Computed values

Task: estimate the DD-r2SCAN result for $\mathrm{Sn_{Hf}}$-$\mathrm{H_{i}}$ in baddeleyite-type hafnium(IV) oxide (net spin 1 μB at charge 0 and 0 μB at charge -1, in a metastable form at charge -1) (remark: one charge is never the lowest (negative U); such values missed their lab check).
Answer: vertical emission energy if radiative (electron capture at charge 0) 0.78 eV and vertical photoionization energy (electron release from charge -1) 3.24 eV

Task: estimate the r2SCAN result for a $\mathrm{Zn_{Zr}}$ center in monoclinic zirconium(IV) oxide (net spin 2 μB at charge +2 and 1 μB at charge +1) (remark: the same atoms are lower as another defect; one charge is never the lowest (negative U); such energies were too low in their lab check).
Answer: vertical emission energy if radiative (electron capture at charge +2) 3.12 eV

Q: What does HSE06 give for $\mathrm{Hf_{Al}}$-$\mathrm{v_{N}}$ in wurtzite aluminium nitride (net spin 1 μB at charge +1 and 2 μB at charge 0) (remark: such energies were too low in their lab check)?
A: The vertical emission energy if radiative (electron capture at charge +1) is 1.52 eV, the vertical photoionization energy (electron release from charge 0) is 2.98 eV, the vertical emission energy if radiative (hole capture at charge 0) is 2.61 eV and the vertical photoionization energy (hole release from charge +1) is 4.08 eV.

Task: estimate the HISS result for Ag on Si's site in 3C-SiC (F-43m) (net spin 2 μB at charge +1 and 3 μB at charge 0) (remark: such values missed their lab check).
Answer: vertical emission energy if radiative (electron capture at charge +1) 2.01 eV, vertical photoionization energy (electron release from charge 0) 2.46 eV, vertical emission energy if radiative (hole capture at charge 0) 0.29 eV and vertical photoionization energy (hole release from charge +1) 0.74 eV

Q: What does HISS give for Ge on Si's site next to Pt on Si's site in diamond cubic Si (Fd-3m) (net spin 0 μB at charge 0 and 1 μB at charge -1) (remark: the spin is unsure; the pair isn't bound at some charges; such values missed their lab check)?
A: The vertical emission energy if radiative (electron capture at charge 0) is 0.19 eV, the vertical photoionization energy (electron release from charge -1) is 0.49 eV, the vertical emission energy if radiative (hole capture at charge -1) is 0.93 eV and the vertical photoionization energy (hole release from charge 0) is 1.23 eV.

Q: What does DD-r2SCAN give for Cu on Ti's site in anatase TiO2 (I41/amd) (net spin 2 μB at charge -1 and 1 μB at charge -2) (remark: the host also self-traps holes; such values missed their lab check)?
A: The vertical emission energy if radiative (hole capture at charge -2) is 0.87 eV and the vertical photoionization energy (hole release from charge -1) is 2.91 eV.

Task: estimate the r2SCAN result for a $\mathrm{H_{i}}$ center in cubic yttrium sesquioxide (net spin 0 μB at charge +1 and 1 μB at charge 0) (remark: one charge is never the lowest (negative U); the host also self-traps holes; such energies were too low in their lab check).
Answer: vertical emission energy if radiative (hole capture at charge 0) 3.01 eV

Q: What does DD-r2SCAN give for a $\mathrm{Mn_{Al}}$ center in α-aluminum(III) oxide (net spin 4 μB at charge 0 and 5 μB at charge -1) (remark: such values missed their lab check)?
A: The vertical emission energy if radiative (electron capture at charge 0) is 3.82 eV, the vertical photoionization energy (electron release from charge -1) is 7.29 eV, the vertical emission energy if radiative (hole capture at charge -1) is 2.86 eV and the vertical photoionization energy (hole release from charge 0) is 6.33 eV.

Q: What does HISS give for a $\mathrm{Zn_{Hf}}$ center in ordered Hf$_{0.5}$Zr$_{0.5}$O$_2$ (Pc, #7) (net spin 1 μB at charge -1 and 0 μB at charge -2) (remark: one charge is never the lowest (negative U); such values missed their lab check)?
A: The vertical emission energy if radiative (electron capture at charge -1) is 3.35 eV and the vertical photoionization energy (electron release from charge -2) is 6.36 eV.

Q: What does HSE06 give for S on O's site next to a vacancy of O in β-Ga2O3 (C2/m) (on the O site with 3 Ga neighbours at a mean 1.91 Å and the O site with 3 Ga neighbours at a mean 1.91 Å, net spin 0 μB at charge +2 and 1 μB at charge +1, in a metastable form at charge +2) (remark: one charge is never the lowest (negative U); the host also self-traps holes; such energies were too low in their lab check)?
A: The vertical emission energy if radiative (hole capture at charge +1) is 1.82 eV.

Q: What does HISS give for Zr on Si's site next to interstitial O in α-quartz SiO2 (P3221) (net spin 1 μB at charge +1 and 0 μB at charge 0) (remark: it has rearranged away from the named sites; such values missed their lab check)?
A: The vertical emission energy if radiative (electron capture at charge +1) is 3.64 eV, the vertical photoionization energy (electron release from charge 0) is 8.81 eV, the vertical emission energy if radiative (hole capture at charge 0) is 0.17 eV and the vertical photoionization energy (hole release from charge +1) is 5.33 eV.

Task: estimate the r2SCAN result for a $\mathrm{Li_{C}}$ center in cubic carbon (Fd$\bar{3}$m, #227) (net spin 3 μB at charge 0 and 2 μB at charge -1) (remark: the spin is unsure; such energies were too low in their lab check).
Answer: vertical emission energy if radiative (electron capture at charge 0) 2.33 eV, vertical photoionization energy (electron release from charge -1) 2.64 eV, vertical emission energy if radiative (hole capture at charge -1) 1.71 eV and vertical photoionization energy (hole release from charge 0) 2.02 eV

Q: What does HISS give for $\mathrm{P_{Si}}$-$\mathrm{O_{i}}$ in β-trisilicon tetranitride (net spin 0 μB at charge +1 and 1 μB at charge 0, in a metastable form at charge +1) (remark: it has rearranged away from the named sites; a lower electronic state was found; the pair isn't bound at some charges; such values missed their lab check)?
A: The vertical emission energy if radiative (electron capture at charge +1) is 1.33 eV and the vertical photoionization energy (hole release from charge +1) is 5.30 eV.

Task: estimate the DD-r2SCAN result for a $\mathrm{Mg_{Sc}}$ center in cubic scandium sesquioxide (Ia$\bar{3}$, #206) (on the Sc site with 6 O neighbours at a mean 2.12 Å, net spin 1 μB at charge 0 and 0 μB at charge -1, in a metastable form at charge -1) (remark: the same atoms are lower as another defect; such values missed their lab check).
Answer: vertical emission energy if radiative (electron capture at charge 0) 3.89 eV and vertical photoionization energy (hole release from charge 0) 2.82 eV

Q: What does HISS give for interstitial O in hexagonal La2O3 (P-3m1) (net spin 0 μB at charge 0 and 1 μB at charge -1, in a metastable form at charge -1) (remark: one charge is never the lowest (negative U); the host also self-traps holes; such values missed their lab check)?
A: The vertical emission energy if radiative (hole capture at charge -1) is 4.55 eV.

Task: estimate the HISS result for As on N's site next to F on N's site in wurtzite GaN (P63mc) (net spin 1 μB at charge +1 and 0 μB at charge 0) (remark: one charge is never the lowest (negative U); such values missed their lab check).
Answer: vertical emission energy if radiative (electron capture at charge +1) 0.49 eV, vertical photoionization energy (electron release from charge 0) 2.78 eV, vertical emission energy if radiative (hole capture at charge 0) 1.28 eV and vertical photoionization energy (hole release from charge +1) 3.57 eV